Computed values

compound	system	functional	remark	result
amorphous In-Ga oxide (In:Ga = 1:1)	14 O atoms (those within 4 Å of the defect) at an O vacancy holding one H (charge -1; as H on metal; the missing O was bonded to 4 In; nearest metals In at 2.1 Å, In at 2.3 Å, In at 2.3 Å, In at 2.6 Å and Ga at 3.1 Å)	r2SCAN meta-GGA	not checked against measurements; a learned potential made the glass; it may ionize in a larger cell; metals trap two of the electrons, and in HSE06 such forms are almost never as stable as charge +1; without the cell's charged background, about 0.2 eV higher per unit of positive charge	average defect-induced change in the initial-state O 1s binding energy of the same atoms 0.04 eV
In-Ga-Zn oxide (amorphous, 5:1:6 metal atomic ratio)	11 non-hydroxyl O atoms (those within 4 Å of the defect) at interstitial H (charge -1; as a hydroxyl; nearest metals Zn at 2.4 Å, Zn at 2.5 Å, In at 2.5 Å, Zn at 2.5 Å and In at 2.9 Å)	r2SCAN meta-GGA	not checked against measurements; a learned potential made the glass; metals trap two of the electrons, and in HSE06 such forms are almost never as stable as charge +1; includes a lasting rearrangement of the glass; without the cell's charged background, about 0.2 eV higher per unit of positive charge	average defect-induced change in the initial-state O 1s binding energy of the same atoms -0.15 eV
bilayer of a-Al2O3 on top of a-InGaZn4O7	model's 2 O atoms bonded to two Ga and one Zn in the amorphous InGaZn4O7 in a stack	PBEsol on HSE06 geometries	atoms' shifts narrowly missed their lab check; one small model of the interface	mean initial-state ΔBE(O 1s) relative to the a-InGaZn4O7 interior average -0.33 eV; min ΔE_B(O 1s, initial state) relative to the amorphous InGaZn4O7 interior mean -0.66 eV; O 1s ΔBE_max (initial state, vs. a-InGaZn4O7 interior mean) 0.00 eV
Hf0.5Zr0.5O2 on Si(001) with an interfacial SiO2 layer	model's 2 O atoms bonded to two Hf and one Si in the amorphous Hf0.5Zr0.5O2 in a stack	PBEsol on HSE06 geometries	atoms' shifts narrowly missed their lab check; one small model of the interface; includes this model's interface dipole	mean initial-state O 1s binding energy relative to its average within the amorphous SiO2 film on the top face of the channel 0.01 eV; lowest initial-state O 1s XPS shift from the average binding energy inside the amorphous SiO2 on the top side of the channel -0.25 eV; max. initial-state O 1s BE shift vs. the mean line inside a-SiO2 on the channel's top face 0.27 eV
InGaZnO4 in the amorphous phase	12 non-hydroxyl O atoms (those within 4 Å of the defect) at interstitial H (charge -1; as a hydroxyl; nearest metals Ga at 2.3 Å, Ga at 2.4 Å, Zn at 2.4 Å, In at 2.6 Å and Zn at 2.7 Å)	r2SCAN meta-GGA	not checked against measurements; a learned potential made the glass; it may ionize in a larger cell; metals trap two of the electrons, and in HSE06 such forms are almost never as stable as charge +1; includes a lasting rearrangement of the glass; without the cell's charged background, about 0.2 eV higher per unit of positive charge	average defect-induced change in the initial-state O 1s binding energy of the same atoms -0.06 eV
In-Ga-Zn oxide (amorphous, 4:2:3 metal atomic ratio)	10 O atoms (those within 4 Å of the defect) at interstitial H (charge -1; as H on metal; nearest metals Zn at 1.6 Å, In at 1.9 Å, In at 2.4 Å, In at 3.1 Å and In at 3.2 Å)	r2SCAN meta-GGA	not checked against measurements; a learned potential made the glass; usually not the lowest form at this charge; includes a lasting rearrangement of the glass; without the cell's charged background, about 0.2 eV higher per unit of positive charge	average defect-induced change in the initial-state O 1s binding energy of the same atoms 0.01 eV
In-Ga-Zn oxide (amorphous, 4:1:1 metal atomic ratio)	11 O atoms (those within 4 Å of the defect) at an O vacancy holding one H (charge +1; as H on metal; the missing O was bonded to 3 In and 1 Ga; nearest metals In at 2.2 Å, In at 2.2 Å, In at 2.3 Å, Ga at 2.4 Å and In at 3.1 Å)	r2SCAN meta-GGA	not checked against measurements; a learned potential made the glass; without the cell's charged background, about 0.2 eV higher per unit of positive charge	average defect-induced change in the initial-state O 1s binding energy of the same atoms 0.22 eV
HfO2/SiO2 on Si(001) (model 2)	model's 43 O atoms bonded to three Hf in the amorphous HfO2 in a stack	PBEsol on HSE06 geometries	atoms' shifts narrowly missed their lab check; one small model of the interface; includes this model's interface dipole	mean initial-state O 1s binding energy relative to its average within the amorphous SiO2 film on the top face of the channel -0.47 eV; lowest initial-state O 1s XPS shift from the average binding energy inside the amorphous SiO2 on the top side of the channel -1.00 eV; max. initial-state O 1s BE shift vs. the mean line inside a-SiO2 on the channel's top face 0.08 eV
a-In-Zn-O (cation ratio In:Zn = 1:5)	12 non-hydroxyl O atoms (those within 4 Å of the defect) at interstitial H (charge +1; as a hydroxyl; nearest metals Zn at 2.4 Å, Zn at 2.5 Å, Zn at 2.5 Å, Zn at 2.6 Å and Zn at 2.7 Å)	r2SCAN meta-GGA	not checked against measurements; a learned potential made the glass; includes a lasting rearrangement of the glass; without the cell's charged background, about 0.2 eV higher per unit of positive charge	average defect-induced change in the initial-state O 1s binding energy of the same atoms 0.07 eV
In-Ga-Zn oxide (amorphous, 10:1:1 metal atomic ratio)	11 O atoms (those within 4 Å of the defect) at an O vacancy (charge 0; the missing O was bonded to 3 In; nearest metals In at 1.5 Å, In at 1.9 Å, In at 2.6 Å, In at 3.0 Å and In at 3.5 Å)	r2SCAN meta-GGA	not checked against measurements; a learned potential made the glass	average defect-induced change in the initial-state O 1s binding energy of the same atoms 0.09 eV
In-Ga-Zn oxide (amorphous, 2:2:1 metal atomic ratio)	11 non-hydroxyl O atoms (those within 4 Å of the defect) at interstitial H (charge +1; as a hydroxyl; nearest metals Ga at 2.4 Å, In at 2.6 Å, In at 2.7 Å, In at 3.0 Å and Ga at 3.3 Å)	r2SCAN meta-GGA	not checked against measurements; a learned potential made the glass; includes a lasting rearrangement of the glass; without the cell's charged background, about 0.2 eV higher per unit of positive charge	average defect-induced change in the initial-state O 1s binding energy of the same atoms 0.05 eV
amorphous In-Ga-Zn oxide (In:Ga:Zn = 1:2:1)	11 O atoms (those within 4 Å of the defect) at an O vacancy holding one H (charge -1; as H on metal; the missing O was bonded to 1 In and 2 Ga; nearest metals Ga at 1.9 Å, In at 2.5 Å, Ga at 2.7 Å, In at 3.0 Å and In at 3.6 Å)	r2SCAN meta-GGA	not checked against measurements; a learned potential made the glass; metals trap two of the electrons, and in HSE06 such forms are almost never as stable as charge +1; includes a lasting rearrangement of the glass; without the cell's charged background, about 0.2 eV higher per unit of positive charge	average defect-induced change in the initial-state O 1s binding energy of the same atoms 0.02 eV
a-Ga-Zn-O (cation ratio Ga:Zn = 1:5)	10 non-hydroxyl O atoms (those within 4 Å of the defect) at interstitial H (charge -1; as a hydroxyl; nearest metals Zn at 2.4 Å, Zn at 2.4 Å, Zn at 2.6 Å, Zn at 2.6 Å and Zn at 3.3 Å)	r2SCAN meta-GGA	not checked against measurements; a learned potential made the glass; it may ionize in a larger cell; metals trap two of the electrons, and in HSE06 such forms are almost never as stable as charge +1; includes a lasting rearrangement of the glass; without the cell's charged background, about 0.2 eV higher per unit of positive charge	average defect-induced change in the initial-state O 1s binding energy of the same atoms -0.12 eV
In-Ga-Zn oxide (amorphous, 2:1:1 metal atomic ratio)	11 non-hydroxyl O atoms (those within 4 Å of the defect) at interstitial H (charge -1; as a hydroxyl; nearest metals Ga at 2.4 Å, In at 2.5 Å, In at 2.6 Å, Zn at 2.7 Å and In at 3.0 Å)	r2SCAN meta-GGA	not checked against measurements; a learned potential made the glass; it may ionize in a larger cell; metals trap two of the electrons, and in HSE06 such forms are almost never as stable as charge +1; without the cell's charged background, about 0.2 eV higher per unit of positive charge	average defect-induced change in the initial-state O 1s binding energy of the same atoms -0.19 eV
In-Ga-Zn oxide (amorphous, 1:3:6 metal atomic ratio)	11 O atoms (those within 4 Å of the defect) at an O vacancy (charge +2; the missing O was bonded to 1 In, 1 Ga and 1 Zn; nearest metals Ga at 2.3 Å, Zn at 2.4 Å, In at 2.5 Å, Ga at 2.7 Å and Zn at 3.2 Å)	r2SCAN meta-GGA	not checked against measurements; a learned potential made the glass; without the cell's charged background, about 0.2 eV higher per unit of positive charge	average defect-induced change in the initial-state O 1s binding energy of the same atoms 0.19 eV
a-In-Zn-O (cation ratio In:Zn = 5:1)	11 non-hydroxyl O atoms (those within 4 Å of the defect) at interstitial H (charge +1; as a hydroxyl; nearest metals In at 2.5 Å, In at 2.6 Å, In at 2.7 Å, In at 2.9 Å and In at 3.0 Å)	r2SCAN meta-GGA	not checked against measurements; a learned potential made the glass; without the cell's charged background, about 0.2 eV higher per unit of positive charge	average defect-induced change in the initial-state O 1s binding energy of the same atoms 0.00 eV
In-Ga-Zn oxide (amorphous, 2:1:2 metal atomic ratio)	14 non-hydroxyl O atoms (those within 4 Å of the defect) at interstitial H (charge +1; as a hydroxyl; nearest metals Ga at 2.3 Å, Ga at 2.3 Å, Zn at 2.7 Å, In at 2.8 Å and Zn at 3.0 Å)	r2SCAN meta-GGA	not checked against measurements; a learned potential made the glass; without the cell's charged background, about 0.2 eV higher per unit of positive charge	average defect-induced change in the initial-state O 1s binding energy of the same atoms 0.22 eV
a-In-Ga-O (cation ratio In:Ga = 1:5)	11 O atoms (those within 4 Å of the defect) at an O vacancy (charge 0; the missing O was bonded to 1 In and 2 Ga; nearest metals In at 1.5 Å, Ga at 1.8 Å, Ga at 2.5 Å, Ga at 3.4 Å and Ga at 3.7 Å)	r2SCAN meta-GGA	not checked against measurements; a learned potential made the glass	average defect-induced change in the initial-state O 1s binding energy of the same atoms -0.09 eV
a-Ga-Zn-O (cation ratio Ga:Zn = 2:1)	14 O atoms (those within 4 Å of the defect) at an O vacancy (charge 0; the missing O was bonded to 3 Ga; nearest metals Ga at 1.4 Å, Ga at 1.6 Å, Ga at 2.3 Å, Zn at 3.2 Å and Ga at 3.3 Å)	r2SCAN meta-GGA	not checked against measurements; a learned potential made the glass	average defect-induced change in the initial-state O 1s binding energy of the same atoms 0.03 eV
Ga2O3 in the amorphous phase	13 O atoms (those within 4 Å of the defect) at an O vacancy holding one H (charge -1; as H on metal; the missing O was bonded to 3 Ga; nearest metals Ga at 1.5 Å, Ga at 1.7 Å, Ga at 2.2 Å, Ga at 2.9 Å and Ga at 3.4 Å)	r2SCAN meta-GGA	not checked against measurements; a learned potential made the glass; metals trap two of the electrons, and in HSE06 such forms are almost never as stable as charge +1; includes a lasting rearrangement of the glass; without the cell's charged background, about 0.2 eV higher per unit of positive charge	average defect-induced change in the initial-state O 1s binding energy of the same atoms -0.15 eV
a-In-Zn-O (cation ratio In:Zn = 1:1)	20 non-hydroxyl O atoms (those within 4 Å of the defect) at an O vacancy holding two H (charge +2; as one H on metal and a hydroxyl; the missing O was bonded to 2 In and 1 Zn; nearest metals Zn at 1.9 Å, In at 2.0 Å, In at 2.3 Å, In at 3.2 Å and In at 3.4 Å)	r2SCAN meta-GGA	not checked against measurements; a learned potential made the glass; without the cell's charged background, about 0.2 eV higher per unit of positive charge	average defect-induced change in the initial-state O 1s binding energy of the same atoms 0.12 eV
heterostructure of Al2O3 on 4H-SiC with (0001) substrate orientation	model's 5 O atoms bonded to four Al in the amorphous Al2O3 in a stack	PBEsol on HSE06 geometries	atoms' shifts narrowly missed their lab check; one small model of the interface	mean initial-state ΔBE(O 1s) relative to the a-Al2O3 interior average 0.05 eV; min ΔE_B(O 1s, initial state) relative to the amorphous Al2O3 interior mean -0.19 eV; O 1s ΔBE_max (initial state, vs. a-Al2O3 interior mean) 0.19 eV
In-Ga-Zn oxide (amorphous, 3:1:1 metal atomic ratio)	12 O atoms (those within 4 Å of the defect) at an O vacancy (charge 0; the missing O was bonded to 1 In and 2 Ga; nearest metals Ga at 1.6 Å, In at 1.7 Å, Ga at 2.4 Å, Zn at 2.6 Å and In at 3.4 Å)	r2SCAN meta-GGA	not checked against measurements; a learned potential made the glass	average defect-induced change in the initial-state O 1s binding energy of the same atoms 0.00 eV
In-Ga-Zn oxide (amorphous, 5:1:3 metal atomic ratio)	11 non-hydroxyl O atoms (those within 4 Å of the defect) at interstitial H (charge -1; as a hydroxyl; nearest metals Zn at 2.3 Å, Zn at 2.6 Å, Zn at 2.6 Å, In at 2.7 Å and Ga at 3.0 Å)	r2SCAN meta-GGA	not checked against measurements; a learned potential made the glass; it may ionize in a larger cell; metals trap two of the electrons, and in HSE06 such forms are almost never as stable as charge +1; without the cell's charged background, about 0.2 eV higher per unit of positive charge	average defect-induced change in the initial-state O 1s binding energy of the same atoms 0.02 eV